First-principles data

With LDA, we obtain for delta-WN in P-6m2 an average DOS within approximately ±0.2 eV of the Fermi level of 0.522 states/eV per atom and a mean Fermi velocity ⟨v_F⟩ of 7.030 10⁵ m/s.

Calculations on Ag1 O3 Y1 in R-3c, No. 167 with MS-B86bl yield an average DOS within approximately ±0.2 eV of the Fermi level of 0.193 states/eV per atom.

Calculations on PdZnO2 in R-3m with AM05 yield an average DOS within approximately ±0.2 eV of the Fermi level of 0.675 states/eV per atom and a mean Fermi velocity ⟨v_F⟩ of 3.751 10⁵ m/s.

Calculations on Al3 Ni4 Pd1 in P4/mmm, No. 123 with MS-B86bl yield an average DOS within approximately ±0.2 eV of the Fermi level of 0.462 states/eV per atom.

Calculations on Si2Te3 in P-31m with HSE06 yield an average DOS within approximately ±0.2 eV of the Fermi level of 0.315 states/eV per atom.

With optPBE-vdW, we obtain for Co1 Rh2 Se6 in C2/m, No. 12 an average DOS within approximately ±0.2 eV of the Fermi level of 0.295 states/eV per atom.

Calculations on La1 Li5 in F-43m, No. 216 with AM05 (remark: doubtful: the average over energy may be far from the value at the Fermi level itself, and can even change the other way) yield an average DOS within approximately ±0.2 eV of the Fermi level of 0.630 states/eV per atom.

Calculations on P1 Pt1 in R-3m, No. 166 (-4.5% (0001) biaxial strain, out-of-plane dimension fixed) with SCAN yield an average DOS within approximately ±0.2 eV of the Fermi level of 0.523 states/eV per atom and a mean Fermi velocity ⟨v_F⟩ of 5.617 10⁵ m/s.